Computed values

Formula	Space group	System	Method	Mean fractional linewidth ⟨Γ/ω⟩ at T = 300 K from the r2SCAN+U phonon Boltzmann equation [%]	Coherence fraction κ_C/κ_L at 300 K (r2SCAN+U, BTE) [%]
Cu1 Gd3 O6	P-1, No. 2	temperature: 300	Boltzmann equation in r2SCAN+U	2.52	12.18